rev-vdW-DF2 run on atomic Ni adsorbed on Ni-terminated δ-Ni2Si(100) (axes b < a < c) precovered with 15.3 Si per nm², 1.05 nm² cell finished: nearest surface Si distance from adsorbate Ni = 2.29 Å, shortest nickel-nickel bond from adsorbate to surface = 2.55 Å
rev-vdW-DF2 run on Ni(Me-amd) adsorbed on Si-terminated NiSi2(111) precovered with 5.2 CH3 per nm², 1.15 nm² cell, Me-amd: N,N'-dimethylacetamidinate finished: nearest surface Si distance from adsorbate Ni = 2.23 Å, shortest nickel-nickel bond from adsorbate to surface = 2.59 Å, nearest surface Si distance from adsorbate N = 1.85 Å, max. C-N bond length (adsorbate) = 1.46 Å, C-C bond length of the adsorbed species = 1.51 Å, adsorbate Ni–N bond length = 1.92 Å
rev-vdW-DF2 run on Ni(CH2CHCH2)Cp adsorbed on Ni/Si-terminated NiSi(111) precovered with 3.5 CH3 per nm², simulation cell of 1.16 nm² in the surface plane finished: nearest surface Si distance from adsorbate Ni = 2.35 Å, nearest surface Si distance from adsorbate C = 1.91 Å, max. Ni-C bond length (adsorbate) = 2.21 Å, d_max(C-C) within the adsorbate = 1.50 Å